Calculated properties

| Compound | Method | Stokes shift of Eu²⁺ [eV] | Depth of Eu²⁺'s 5d level below the conduction band [eV] |
|---|---|---|---|
| witherite (barium carbonate) | r2SCAN+U ΔSCF | 0.62 | 0.45 |